Computed values

[GGA-PBEsol] tin monoselenide, ultrathin sheet, lattice parameters set to GeSe values: mean nearest-neighbour distance = 2.721 Å, vertical distance between the top and bottom atoms = 3.401 Å, average of the 5 shortest interatomic distances from the Sn site = 2.875 Å
[GGA-PBEsol] Al3As2Sb (P3m1), on the lattice of Al3P2Sb: mean nearest-neighbour distance = 2.435 Å, average of the 4 shortest interatomic distances from the As site = 2.430 Å
[GGA-PBE] SnCuO2, sheet: mean nearest-neighbour distance = 2.029 Å, vertical distance between the top and bottom atoms = 1.546 Å, lattice parameter along the a axis = 3.840 Å, average of the 4 shortest interatomic distances from the Cu site = 1.952 Å
[GGA-PBEsol] Ni2PtTiSi4 (Pm), lattice parameters set to ZrPtNi2Si4 values: mean nearest-neighbour distance = 2.364 Å, average of the 13 shortest interatomic distances from the Ti site = 2.907 Å
[GGA-PBEsol] IrRu (P4/mmm), [001], [110] shear strain component = +0.75%: mean nearest-neighbour distance = 2.677 Å, minimum first-shell distance around Ir = 2.677 Å, d_max from Ir to its first coordination shell = 2.697 Å
[GGA-PBEsol] ordered Sc0.5Ga0.5N (R-3m), lattice parameters set to ScInN2 values: mean nearest-neighbour distance = 2.269 Å, average of the 6 shortest interatomic distances from the Ga site = 2.258 Å
[GGA-PBEsol] Ca2RuSnO6 (I4/m), on the lattice of Sr2RuSnO6: mean nearest-neighbour distance = 2.104 Å, average of the 8 shortest interatomic distances from the Ca site = 2.631 Å
[GGA-PBEsol] In3Sn2 (Fmmm), +2.4% biaxial strain in the (001) plane, other dimensions held: mean nearest-neighbour distance = 3.319 Å, minimum first-shell distance around Sn = 3.319 Å, d_max from Sn to its first coordination shell = 3.491 Å
[GGA-PBEsol] HgBa2CdO4 (P4/mmm), on the lattice of HgBa2CuO4: mean nearest-neighbour distance = 2.180 Å, average of the 4 shortest interatomic distances from the Cd site = 1.938 Å
[PBE+D3(BJ)] ordered W0.75Mo0.25S2 (Imm2), +1.6% equibiaxial strain in (010), other strain components zero: mean nearest-neighbour distance = 2.415 Å, minimum first-shell distance around S = 2.409 Å, d_max from S to its first coordination shell = 2.420 Å
[GGA-PBEsol] ordered Zn0.5Hg0.5Br2, ultrathin sheet: mean nearest-neighbour distance = 2.644 Å, vertical distance between the top and bottom atoms = 3.100 Å, lattice parameter along the a axis = 3.860 Å, b-axis length = 6.768 Å, average of the 6 shortest interatomic distances from the Zn site = 2.628 Å
[r²SCAN] Au3K2 (Immm), +3.6% equibiaxial strain in (001), other strain components zero: mean nearest-neighbour distance = 3.076 Å, minimum first-shell distance around K = 3.409 Å, d_max from K to its first coordination shell = 4.001 Å
[GGA-PBE] Bi2ScNaAs2 (Pm), lattice parameters set to NaScBi2Sb2 values: mean nearest-neighbour distance = 3.055 Å, d_avg (As site to first-shell neighbours) = 3.319 Å
[GGA-PBE] Al3In4P7 (R3m), lattice parameters set to In4Ga3P7 values: mean nearest-neighbour distance = 2.459 Å, average of the 4 shortest interatomic distances from the Al site = 2.440 Å
[PBE+D3(BJ)] ordered SnS1.25Se0.75 (P3m1), +3% equibiaxial strain in (0001), other strain components zero: mean nearest-neighbour distance = 2.665 Å, minimum first-shell distance around Se = 2.722 Å, d_max from Se to its first coordination shell = 2.731 Å
[GGA-PBEsol] HfSi3O8 (C2/m), lattice parameters set to TiSi3O8 values: mean nearest-neighbour distance = 1.779 Å, average of the 6 shortest interatomic distances from the Hf site = 1.995 Å